{"formula": "AlAs", "case": "vacancy-assisted diffusion of substitutional Sn on Al sites, path: the lowest for long-range travel, charge -2", "xc": "r²SCAN", "remark": "a rival form or path lies close; not checked against measurements", "migration volume ΔV_m = ∂E_m/∂P [Å3]": -1.9, "strain derivative of the migration barrier for biaxial strain in the (001) plane (tensile positive), minimum over orientations [meV/%]": -62, "highest slope of migration energy vs. tensile biaxial strain in the (001) plane among hop orientations [meV/%]": 107, "minimum strain derivative of the migration barrier over orientations, uniaxial stress along [110] (tensile strain positive) [meV/%]": -33, "highest change in migration barrier per unit tensile strain over all orientations, uniaxial stress along [110] [meV/%]": 70}
{"formula": "fluorite CaF2", "case": "diffusion of interstitial Al, path: the lowest for long-range travel, charge +1", "xc": "GGA-PBEsol", "remark": "a rival form or path lies close; not checked against measurements", "migration volume ΔV_m = ∂E_m/∂P [Å3]": 3.5, "strain derivative of the migration barrier for biaxial strain in the (001) plane (tensile positive), minimum over orientations [meV/%]": -42, "highest slope of migration energy vs. tensile biaxial strain in the (001) plane among hop orientations [meV/%]": -20, "minimum strain derivative of the migration barrier over orientations, uniaxial stress along [110] (tensile strain positive) [meV/%]": -87, "highest change in migration barrier per unit tensile strain over all orientations, uniaxial stress along [110] [meV/%]": 66}
{"formula": "Ag", "case": "vacancy-assisted diffusion of substitutional In on Ag sites, path: the lowest for long-range travel", "xc": "GGA-PBEsol", "remark": "a rival form or path lies close; this method missed its lab check", "migration volume ΔV_m = ∂E_m/∂P [Å3]": 2.9, "strain derivative of the migration barrier for biaxial strain in the (111) plane (tensile positive), minimum over orientations [meV/%]": -29, "highest slope of migration energy vs. tensile biaxial strain in the (111) plane among hop orientations [meV/%]": -18, "minimum strain derivative of the migration barrier over orientations, uniaxial stress along [100] (tensile strain positive) [meV/%]": -58, "highest change in migration barrier per unit tensile strain over all orientations, uniaxial stress along [100] [meV/%]": 25}
{"formula": "bixbyite Sc2O3", "case": "vacancy-assisted diffusion of substitutional Y on Sc sites, path: the lowest for long-range travel along one line, charge -3", "xc": "GGA-PBEsol", "remark": "a rival form or path lies close; not checked against measurements", "migration volume ΔV_m = ∂E_m/∂P [Å3]": 0.6, "strain derivative of the migration barrier for biaxial strain in the (001) plane (tensile positive), minimum over orientations [meV/%]": -131, "highest slope of migration energy vs. tensile biaxial strain in the (001) plane among hop orientations [meV/%]": 109, "minimum strain derivative of the migration barrier over orientations, uniaxial stress along [110] (tensile strain positive) [meV/%]": -127, "highest change in migration barrier per unit tensile strain over all orientations, uniaxial stress along [110] [meV/%]": 74}
{"formula": "cubic Y2O3", "sg": "Ia-3", "case": "diffusion of interstitial Si, path: the lowest for long-range travel, charge 0", "xc": "HSE", "remark": "a rival form or path lies close; not checked against measurements", "migration volume ΔV_m = ∂E_m/∂P [Å3]": 1.3, "strain derivative of the migration barrier for biaxial strain in the (001) plane (tensile positive), minimum over orientations [meV/%]": -82, "highest slope of migration energy vs. tensile biaxial strain in the (001) plane among hop orientations [meV/%]": 54, "minimum strain derivative of the migration barrier over orientations, uniaxial stress along [110] (tensile strain positive) [meV/%]": -61, "highest change in migration barrier per unit tensile strain over all orientations, uniaxial stress along [110] [meV/%]": 52}
{"formula": "ZnO", "case": "diffusion of interstitial S, path: the lowest for long-range travel within one plane, charge +2", "xc": "HSE", "remark": "a rival form or path lies close; not checked against measurements", "migration volume ΔV_m = ∂E_m/∂P [Å3]": -6.3, "strain derivative of the migration barrier for biaxial strain in the (001) plane (tensile positive) [meV/%]": 94, "minimum strain derivative of the migration barrier over orientations, uniaxial stress along [100] (tensile strain positive) [meV/%]": 12, "highest change in migration barrier per unit tensile strain over all orientations, uniaxial stress along [100] [meV/%]": 34}
{"formula": "zinc-blende BN", "case": "diffusion of interstitial vanadium, path: the lowest for long-range travel, charge +2", "xc": "GGA-PBEsol", "remark": "a change of spin could lower the barrier; a rival form or path lies close; not checked against measurements", "migration volume ΔV_m = ∂E_m/∂P [Å3]": -1.5, "strain derivative of the migration barrier for biaxial strain in the (001) plane (tensile positive), minimum over orientations [meV/%]": 50, "highest slope of migration energy vs. tensile biaxial strain in the (001) plane among hop orientations [meV/%]": 61, "minimum strain derivative of the migration barrier over orientations, uniaxial stress along [110] (tensile strain positive) [meV/%]": -35, "highest change in migration barrier per unit tensile strain over all orientations, uniaxial stress along [110] [meV/%]": 85}
{"formula": "GaAs", "case": "diffusion of interstitial Be, path: the lowest for long-range travel, charge +2", "xc": "GGA-PBEsol", "remark": "the same calculation in r2SCAN missed its lab check", "migration volume ΔV_m = ∂E_m/∂P [Å3]": -1.4, "strain derivative of the migration barrier for biaxial strain in the (001) plane (tensile positive), minimum over orientations [meV/%]": -1, "highest slope of migration energy vs. tensile biaxial strain in the (001) plane among hop orientations [meV/%]": 11, "minimum strain derivative of the migration barrier over orientations, uniaxial stress along [110] (tensile strain positive) [meV/%]": -13, "highest change in migration barrier per unit tensile strain over all orientations, uniaxial stress along [110] [meV/%]": 15}
{"formula": "sapphire (Al2O3)", "case": "vacancy-assisted diffusion of substitutional S on O sites, path: the lowest for long-range travel within one plane, charge 0", "xc": "r²SCAN", "remark": "a rival form or path lies close; a doubtful electronic state; not checked against measurements", "migration volume ΔV_m = ∂E_m/∂P [Å3]": 4.7, "strain derivative of the migration barrier for biaxial strain in the (001) plane (tensile positive) [meV/%]": -159, "minimum strain derivative of the migration barrier over orientations, uniaxial stress along [100] (tensile strain positive) [meV/%]": -85, "highest change in migration barrier per unit tensile strain over all orientations, uniaxial stress along [100] [meV/%]": -40}
{"formula": "HfSiO4", "sg": "I41/amd", "case": "C migration by the vacancy mechanism, path: the lowest for long-range travel along one line, on O's site, paired with a vacancy of O, charge -2", "xc": "HSE", "remark": "a rival form or path lies close; not checked against measurements", "migration volume ΔV_m = ∂E_m/∂P [Å3]": 7.4, "strain derivative of the migration barrier for biaxial strain in the (001) plane (tensile positive) [meV/%]": -56, "minimum strain derivative of the migration barrier over orientations, uniaxial stress along [100] (tensile strain positive) [meV/%]": -46, "highest change in migration barrier per unit tensile strain over all orientations, uniaxial stress along [100] [meV/%]": -7}
{"formula": "Ni", "case": "vacancy-assisted diffusion of substitutional W on Ni sites, path: the lowest for long-range travel", "xc": "GGA-PBEsol", "remark": "the same calculation in RPBE missed its lab check", "migration volume ΔV_m = ∂E_m/∂P [Å3]": -0.5, "strain derivative of the migration barrier for biaxial strain in the (111) plane (tensile positive), minimum over orientations [meV/%]": -13, "highest slope of migration energy vs. tensile biaxial strain in the (111) plane among hop orientations [meV/%]": 33, "minimum strain derivative of the migration barrier over orientations, uniaxial stress along [100] (tensile strain positive) [meV/%]": -83, "highest change in migration barrier per unit tensile strain over all orientations, uniaxial stress along [100] [meV/%]": 45}
{"formula": "W", "sg": "Im-3m", "case": "Ga migration by the vacancy mechanism, path: the lowest for long-range travel, on W's site, paired with a vacancy of W", "xc": "GGA-PBEsol", "remark": "this method missed its lab check", "migration volume ΔV_m = ∂E_m/∂P [Å3]": 0.1, "strain derivative of the migration barrier for biaxial strain in the (110) plane (tensile positive), minimum over orientations [meV/%]": -70, "highest slope of migration energy vs. tensile biaxial strain in the (110) plane among hop orientations [meV/%]": 50, "minimum strain derivative of the migration barrier over orientations, uniaxial stress along [100] (tensile strain positive) [meV/%]": -15, "highest change in migration barrier per unit tensile strain over all orientations, uniaxial stress along [100] [meV/%]": 6}
{"formula": "rock-salt TaC", "sg": "Fm-3m", "case": "W migration by the vacancy mechanism, path: the lowest for long-range travel, on Ta's site, paired with a vacancy of Ta", "xc": "RPBE", "remark": "a rival form or path lies close; not checked against measurements", "migration volume ΔV_m = ∂E_m/∂P [Å3]": 8.5, "strain derivative of the migration barrier for biaxial strain in the (001) plane (tensile positive), minimum over orientations [meV/%]": -441, "highest slope of migration energy vs. tensile biaxial strain in the (001) plane among hop orientations [meV/%]": -185, "minimum strain derivative of the migration barrier over orientations, uniaxial stress along [100] (tensile strain positive) [meV/%]": -187, "highest change in migration barrier per unit tensile strain over all orientations, uniaxial stress along [100] [meV/%]": 30}
{"formula": "rhombohedral LaAlO3", "case": "diffusion of interstitial P, path: the lowest for long-range travel, charge -1", "xc": "r²SCAN", "remark": "rough, as the host's stress is far from linear; depends on the cell's size; a rival form or path lies close; not checked against measurements", "migration volume ΔV_m = ∂E_m/∂P [Å3]": 6.1, "strain derivative of the migration barrier for biaxial strain in the (001) plane (tensile positive) [meV/%]": -121, "minimum strain derivative of the migration barrier over orientations, uniaxial stress along [100] (tensile strain positive) [meV/%]": -65, "highest change in migration barrier per unit tensile strain over all orientations, uniaxial stress along [100] [meV/%]": -7}
{"formula": "hexagonal GeO2", "case": "diffusion of interstitial Mg, path: the lowest for long-range travel along one line, charge +2", "xc": "r²SCAN", "remark": "a rival form or path lies close; not checked against measurements", "migration volume ΔV_m = ∂E_m/∂P [Å3]": 3.0, "strain derivative of the migration barrier for biaxial strain in the (001) plane (tensile positive) [meV/%]": -37, "minimum strain derivative of the migration barrier over orientations, uniaxial stress along [100] (tensile strain positive) [meV/%]": -32, "highest change in migration barrier per unit tensile strain over all orientations, uniaxial stress along [100] [meV/%]": 27}
{"formula": "wurtzite BeO", "sg": "P63mc", "case": "Ru migration by the interstitial mechanism, path: the lowest for long-range travel within one plane, charge +1", "xc": "r²SCAN", "remark": "a rival form or path lies close; not checked against measurements", "migration volume ΔV_m = ∂E_m/∂P [Å3]": -0.8}
{"formula": "GaN", "case": "diffusion of interstitial Mo, path: the lowest for long-range travel within one plane, charge +2", "xc": "GGA-PBEsol", "remark": "a rival form or path lies close; not checked against measurements", "migration volume ΔV_m = ∂E_m/∂P [Å3]": 4.9}